Simulation summary

r2SCAN meta-GGA gives a V_O–H complex near the interface of SiO2 with Si(001), model 3 (0.3 Å from interface 1 on the Si side) (remark: one site in one model; shallow levels aren't counted) a thermodynamically stable charge state with the Fermi level at the Si valence band maximum of 1 e and an equilibrium charge state at EF = EC in Si of -1 e. r2SCAN meta-GGA predicts that nitrogen vacancy near the interface of silicon (111) with Si3N4 (distance to interface 1 = 1.2 Å, in a-Si3N4, Si coordination number 3) (remark: one site in one model; shallow levels aren't counted; the defect moves or rebonds away from this site) has a thermodynamically stable charge state with the Fermi level at the Si valence band maximum of 1 e and an equilibrium charge state at EF = EC in Si of -1 e. HSE06 hybrid DFT gives Hf on Si's site near the interface of HfO2 on Si(001) (0.4 Å into the amorphous HfO2 from interface 2, the lower (001) face of Si against HfO2, at a site bonded to 2 O + 2 Si) (remark: one site in one model; shallow levels aren't counted; includes a wider rearrangement of the stack) a thermodynamically stable charge state with the Fermi level at the Si valence band maximum of 1 e and an equilibrium charge state at EF = EC in Si of 0.00 e. HSE06 hybrid DFT predicts that H_i near the interfaces of Hf0.5Zr0.5O2 with a SiO2 interlayer on Si(001) (0.7 Å into the amorphous SiO2 from interface 2, the first interface of SiO2 with Hf0.5Zr0.5O2, bonded to 1 O at charge +1, bonded to 1 Hf + 1 Zr at charge -1) (remark: one site in one model; shallow levels aren't counted; its depth differs with its charge) has a thermodynamically stable charge state with the Fermi level at the Si valence band maximum of 1 e and an equilibrium charge state at EF = EC in Si of -1 e. r2SCAN meta-GGA predicts that a silicon vacancy (V_Si) in the vicinity of the Si(001)-Si2N2O interface (3.5 Å from interface 1 into the Si, bonded to 4 Si atoms) (remark: one site in one model; shallow levels aren't counted; a nearby site is lower; a lower state of another sort isn't counted; a broken-symmetry spin state) has a thermodynamically stable charge state with the Fermi level at the Si valence band maximum of 0.00 e and an equilibrium charge state at EF = EC in Si of -1 e. HISS gives an O vacancy near the interface of ZrO2/SiO2 on the (001) surface of Si (2.8 Å into amorphous ZrO2 from interface 3 (the second SiO2/ZrO2 interface), site bonded to 4 Zr) (remark: one site in one model; shallow levels aren't counted; the defect moves or rebonds away from this site; a lower structure may be missing) a thermodynamically stable charge state with the Fermi level at the Si valence band maximum of 2 e and an equilibrium charge state at EF = EC in Si of 0.00 e. HISS gives an O vacancy near the interface of HfO2/SiO2 on the (001) surface of Si (2.8 Å into amorphous HfO2 from interface 3 (the second SiO2/HfO2 interface), site bonded to 4 Hf) (remark: one site in one model; shallow levels aren't counted; the defect moves or rebonds away from this site; a lower structure may be missing) a thermodynamically stable charge state with the Fermi level at the Si valence band maximum of 2 e and an equilibrium charge state at EF = EC in Si of 0.00 e.